Simulation summary

Within HSE, Sn adatom on free-standing monolayer 2H-MoTe₂ (remark: such values missed their lab check) is found to have a (2+/+) level relative to the valence band maximum of -0.03 eV, a (2+/+) level's depth below the conduction band minimum of 1.60 eV, a CTL (+2/+1) w.r.t. vacuum of -5.25 eV, a (+/0) level relative to the valence band maximum of 0.66 eV, a (+/0) level's depth below the conduction band minimum of 0.90 eV and a CTL (+1/0) w.r.t. vacuum of -4.55 eV.
Within DD-RSH-CAM, Sn on Sb's site in AlSb (F-43m) (remark: spin-orbit coupling matters here, and is left out; may be too deep; a lower state may be missing; this method missed its lab check) is found to have a (0/−) level relative to the valence band maximum of 0.29 eV and a (0/−) level's depth below the conduction band minimum of 1.50 eV.